Calculated properties

## dissociation of adsorbed CH$_3$OH to adsorbed CH$_2$OH and H on Rh(111) with 1.9 preadsorbed acetylacetonate ligands per nm², 1.57 nm² cell, acac: acetylacetonate
RPBE//rev-vdW-DF2 results
remark: not checked against measurements
reaction energy with each species adsorbed separately: 0.38 eV